We ran DFT-r2SCAN on Au3In2Sn intermetallic (P21/m) and found that its electrons per atom (filled shells, Au 5d) is 9.6, its band centre from the Fermi level (filled shells, Au 5d) is -4.89 eV, its electrons per atom (filled shells, In 5s) is 1.4, its band centre from the Fermi level (filled shells, In 5s) is -5.30 eV, its electrons per atom (filled shells, In 5p) is 2.0 and its band centre from the Fermi level (filled shells, In 5p) is -3.57 eV.
When SbB2O4F (P32) is calculated with DFT-r2SCAN, the electrons per atom (filled shells, O 2p) is 4.9, the band centre from the valence band top (filled shells, O 2p) is -3.87 eV, the electrons per atom (filled shells, F 2p) is 5.5 and the band centre from the valence band top (filled shells, F 2p) is -4.04 eV.
We ran DFT-r2SCAN on the scandium palladium silicide ScPd2Si2 (I4/mmm) and found that its electrons per atom (filled shells, Sc 3d) is 1.8, its band centre from the Fermi level (filled shells, Sc 3d) is -1.98 eV, its electrons per atom (filled shells, Pd 4d) is 9.3, its band centre from the Fermi level (filled shells, Pd 4d) is -4.14 eV, its electrons per atom (filled shells, Si 3p) is 3.0 and its band centre from the Fermi level (filled shells, Si 3p) is -3.93 eV.
When Ti2CuZn intermetallic (P4/mmm) is calculated with DFT-r2SCAN, the electrons per atom (filled shells, Ti 3d) is 3.1, the band centre from the Fermi level (filled shells, Ti 3d) is -1.66 eV, the electrons per atom (filled shells, Cu 3d) is 9.6, the band centre from the Fermi level (filled shells, Cu 3d) is -3.57 eV, the electrons per atom (filled shells, Zn 3d) is 9.9 and the band centre from the Fermi level (filled shells, Zn 3d) is -7.33 eV.
When BaCuIn4 intermetallic (Cmcm) is calculated with DFT-r2SCAN, the electrons per atom (filled shells, Ba 5p) is 5.9, the band centre from the Fermi level (filled shells, Ba 5p) is -13.66 eV, the electrons per atom (filled shells, Cu 3d) is 9.7, the band centre from the Fermi level (filled shells, Cu 3d) is -3.28 eV, the electrons per atom (filled shells, In 5s) is 1.3 and the band centre from the Fermi level (filled shells, In 5s) is -5.16 eV.
We ran DFT-r2SCAN on the manganese platinum antimonide MnPt5Sb (P4/mmm) and found that its electrons per atom (filled shells, Sb 5p) is 3.2 and its band centre from the Fermi level (filled shells, Sb 5p) is -4.70 eV.
We ran r2SCAN+U on Fe2TiO4 (C2/c) and found that its electrons per atom (filled shells, Fe 3d) is 6.2, its band centre from the valence band top (filled shells, Fe 3d) is -3.85 eV, its electrons per atom (filled shells, Ti 3d) is 1.9, its band centre from the valence band top (filled shells, Ti 3d) is -5.39 eV, its electrons per atom (filled shells, O 2p) is 5.1 and its band centre from the valence band top (filled shells, O 2p) is -4.74 eV.
When the francium sodium manganese chloride Fr3NaMn2Cl8 (P-3m1) is calculated with r2SCAN+U+rVV10, the electrons per atom (filled shells, Mn 3d) is 5.2, the band centre from the valence band top (filled shells, Mn 3d) is -2.31 eV, the electrons per atom (filled shells, Cl 3p) is 5.7 and the band centre from the valence band top (filled shells, Cl 3p) is -1.72 eV.
We ran DFT-r2SCAN on Au2Zn3 (P-3m1) and found that its electrons per atom (filled shells, Au 5d) is 9.8, its band centre from the Fermi level (filled shells, Au 5d) is -5.11 eV, its electrons per atom (filled shells, Zn 3d) is 10 and its band centre from the Fermi level (filled shells, Zn 3d) is -7.46 eV.
We ran r2SCAN+rVV10 on C16H13Br2NO (P21/m) and found that its electrons per atom (filled shells, C 2p) is 2.7, its band centre from the valence band top (filled shells, C 2p) is -5.10 eV, its electrons per atom (filled shells, H 1s) is 0.6, its band centre from the valence band top (filled shells, H 1s) is -5.69 eV, its electrons per atom (filled shells, O 2p) is 4.6 and its band centre from the valence band top (filled shells, O 2p) is -5.10 eV.
We ran DFT-r2SCAN on Zr3Ni2PtZn3 intermetallic (P-62m) and found that its electrons per atom (filled shells, Zr 4d) is 3.3, its band centre from the Fermi level (filled shells, Zr 4d) is -2.23 eV, its electrons per atom (filled shells, Ni 3d) is 8.8, its band centre from the Fermi level (filled shells, Ni 3d) is -2.26 eV, its electrons per atom (filled shells, Pt 5d) is 9.2 and its band centre from the Fermi level (filled shells, Pt 5d) is -3.72 eV.
When the thallium copper bromide TlCu3Br8 (Pm) is calculated with r2SCAN+U+rVV10, the electrons per atom (filled shells, Tl 6s) is 1.2, the band centre from the Fermi level (filled shells, Tl 6s) is -7.00 eV, the electrons per atom (filled shells, Tl 6p) is 1.4, the electrons per atom (filled shells, Cu 3d) is 9.6, the band centre from the Fermi level (filled shells, Cu 3d) is -3.31 eV and the electrons per atom (filled shells, Br 4p) is 5.4.
We ran DFT-r2SCAN on MgAu6Sn intermetallic (P4/mmm) and found that its electrons per atom (filled shells, Au 5d) is 9.8, its band centre from the Fermi level (filled shells, Au 5d) is -4.65 eV, its electrons per atom (filled shells, Sn 5s) is 1.7, its band centre from the Fermi level (filled shells, Sn 5s) is -7.29 eV, its electrons per atom (filled shells, Sn 5p) is 2.9 and its band centre from the Fermi level (filled shells, Sn 5p) is -3.99 eV.
We ran DFT-r2SCAN on LaPd6Sn4 (P-6m2) and found that its electrons per atom (filled shells, Sn 5s) is 1.4, its band centre from the Fermi level (filled shells, Sn 5s) is -7.97 eV, its electrons per atom (filled shells, Sn 5p) is 2.6 and its band centre from the Fermi level (filled shells, Sn 5p) is -3.48 eV.
We ran DFT-r2SCAN on ScRhGe (P-62m) and found that its electrons per atom (filled shells, Sc 3d) is 1.8, its band centre from the Fermi level (filled shells, Sc 3d) is -2.19 eV, its electrons per atom (filled shells, Rh 4d) is 8.3, its band centre from the Fermi level (filled shells, Rh 4d) is -2.81 eV, its electrons per atom (filled shells, Ge 4s) is 1.4 and its band centre from the Fermi level (filled shells, Ge 4s) is -9.30 eV.
We ran DFT-r2SCAN on Ca2Pt2Sb (C2/c) and found that its electrons per atom (filled shells, Pt 5d) is 9.3, its band centre from the Fermi level (filled shells, Pt 5d) is -3.23 eV, its electrons per atom (filled shells, Sb 5s) is 1.7, its band centre from the Fermi level (filled shells, Sb 5s) is -9.96 eV, its electrons per atom (filled shells, Sb 5p) is 4.0 and its band centre from the Fermi level (filled shells, Sb 5p) is -3.53 eV.
When the rubidium silver chloride Rb2AgCl3 (Pnma) is calculated with r2SCAN+rVV10, the electrons per atom (filled shells, Rb 4p) is 6.0, the band centre from the valence band top (filled shells, Rb 4p) is -9.19 eV, the electrons per atom (filled shells, Ag 4d) is 9.9, the band centre from the valence band top (filled shells, Ag 4d) is -1.62 eV, the electrons per atom (filled shells, Cl 3p) is 5.7 and the band centre from the valence band top (filled shells, Cl 3p) is -1.80 eV.
When the lanthanum ytterbium niobium oxide La2YbNbO6 (P21/c) is calculated with DFT-r2SCAN, the electrons per atom (filled shells, La 5d) is 1.2, the band centre from the valence band top (filled shells, La 5d) is -6.06 eV, the electrons per atom (filled shells, La 4f) is 0.3, the band centre from the valence band top (filled shells, La 4f) is -4.32 eV, the electrons per atom (filled shells, Yb 5d) is 0.9 and the band centre from the valence band top (filled shells, Yb 5d) is -6.05 eV.
When C3H9NO3S (P212121) is calculated with r2SCAN+rVV10, the electrons per atom (filled shells, C 2p) is 3.1, the band centre from the valence band top (filled shells, C 2p) is -4.64 eV, the electrons per atom (filled shells, H 1s) is 0.7, the band centre from the valence band top (filled shells, H 1s) is -5.44 eV, the electrons per atom (filled shells, O 2p) is 4.9 and the band centre from the valence band top (filled shells, O 2p) is -2.38 eV.
When Ac2TlIn intermetallic (Fm-3m) is calculated with DFT-r2SCAN, the electrons per atom (filled shells, Tl 6p) is 1.9, the band centre from the Fermi level (filled shells, Tl 6p) is -1.73 eV, the electrons per atom (filled shells, In 5s) is 1.2, the band centre from the Fermi level (filled shells, In 5s) is -5.36 eV, the electrons per atom (filled shells, In 5p) is 2.0 and the band centre from the Fermi level (filled shells, In 5p) is -1.60 eV.
We ran r2SCAN+rVV10 on C10H6N2O4 (P-1) and found that its electrons per atom (filled shells, C 2p) is 2.7, its band centre from the valence band top (filled shells, C 2p) is -4.60 eV, its electrons per atom (filled shells, H 1s) is 0.7, its band centre from the valence band top (filled shells, H 1s) is -5.50 eV, its electrons per atom (filled shells, O 2p) is 4.3 and its band centre from the valence band top (filled shells, O 2p) is -3.49 eV.
We ran DFT-r2SCAN on YNi6Ga6 (Immm) and found that its electrons per atom (filled shells, Ga 4p) is 2.3 and its band centre from the Fermi level (filled shells, Ga 4p) is -3.92 eV.
We ran DFT-r2SCAN on Mn5Ge3 (C2/c) and found that its electrons per atom (filled shells, Mn 3d) is 5.7, its band centre from the Fermi level (filled shells, Mn 3d) is -2.80 eV, its electrons per atom (filled shells, Ge 4s) is 1.5, its band centre from the Fermi level (filled shells, Ge 4s) is -9.38 eV, its electrons per atom (filled shells, Ge 4p) is 3.3 and its band centre from the Fermi level (filled shells, Ge 4p) is -3.67 eV.
We ran DFT-r2SCAN on the strontium calcium rhodium antimonide Sr2CaRh4Sb3 (P-4m2) and found that its electrons per atom (filled shells, Rh 4d) is 8.7, its band centre from the Fermi level (filled shells, Rh 4d) is -2.28 eV, its electrons per atom (filled shells, Sb 5s) is 1.6, its band centre from the Fermi level (filled shells, Sb 5s) is -10.06 eV, its electrons per atom (filled shells, Sb 5p) is 3.7 and its band centre from the Fermi level (filled shells, Sb 5p) is -3.54 eV.
We ran DFT-r2SCAN on the scandium copper arsenide ScCu2As2 (P-3m1) and found that its electrons per atom (filled shells, Sc 3d) is 1.9, its band centre from the Fermi level (filled shells, Sc 3d) is -2.30 eV, its electrons per atom (filled shells, Cu 3d) is 9.7, its band centre from the Fermi level (filled shells, Cu 3d) is -2.92 eV, its electrons per atom (filled shells, As 4s) is 1.6 and its band centre from the Fermi level (filled shells, As 4s) is -11.36 eV.
When CuAl2(SeO3)4 (P21/c) is calculated with r2SCAN+U+rVV10, the electrons per atom (filled shells, Cu 3d) is 9.2, the band centre from the valence band top (filled shells, Cu 3d) is -3.12 eV, the electrons per atom (filled shells, Al 3p) is 0.7, the band centre from the valence band top (filled shells, Al 3p) is -4.90 eV, the electrons per atom (filled shells, Se 4p) is 2.1 and the band centre from the valence band top (filled shells, Se 4p) is -4.99 eV.
When LiAcOI2 (P4/nmm) is calculated with r2SCAN+rVV10, the electrons per atom (filled shells, Ac 6d) is 1.3, the band centre from the valence band top (filled shells, Ac 6d) is -2.72 eV, the electrons per atom (filled shells, Ac 5f) is 0.4, the band centre from the valence band top (filled shells, Ac 5f) is -2.16 eV, the electrons per atom (filled shells, O 2p) is 4.6 and the band centre from the valence band top (filled shells, O 2p) is -2.34 eV.
When La3NiGa3Sn2 intermetallic (P-62m) is calculated with DFT-r2SCAN, the electrons per atom (filled shells, Sn 5p) is 2.7 and the band centre from the Fermi level (filled shells, Sn 5p) is -1.99 eV.
We ran DFT-r2SCAN on Mg4HfAu5 (P4/mmm) and found that its electrons per atom (filled shells, Hf 5d) is 3.2, its band centre from the Fermi level (filled shells, Hf 5d) is -2.72 eV, its electrons per atom (filled shells, Au 5d) is 9.8 and its band centre from the Fermi level (filled shells, Au 5d) is -5.15 eV.
We ran r2SCAN+rVV10 on Sr2InTeS5 (Cmc21) and found that its electrons per atom (filled shells, In 5s) is 1.0, its band centre from the Fermi level (filled shells, In 5s) is -7.44 eV, its electrons per atom (filled shells, In 5p) is 1.6, its electrons per atom (filled shells, Te 5s) is 1.9, its band centre from the Fermi level (filled shells, Te 5s) is -12.00 eV and its electrons per atom (filled shells, Te 5p) is 3.3.
When La5MgZn4 intermetallic (P4/mmm) is calculated with DFT-r2SCAN, the electrons per atom (filled shells, La 5d) is 2.7, the band centre from the Fermi level (filled shells, La 5d) is -1.44 eV, the electrons per atom (filled shells, La 4f) is 0.1, the band centre from the Fermi level (filled shells, La 4f) is -0.87 eV, the electrons per atom (filled shells, Zn 3d) is 9.9 and the band centre from the Fermi level (filled shells, Zn 3d) is -7.15 eV.
When the cesium platinum uranium oxide Cs2PtU3O12 (R-3m) is calculated with DFT-r2SCAN, the electrons per atom (filled shells, U 5f) is 2.4, the band centre from the valence band top (filled shells, U 5f) is -2.45 eV, the electrons per atom (filled shells, O 2p) is 4.6 and the band centre from the valence band top (filled shells, O 2p) is -2.76 eV.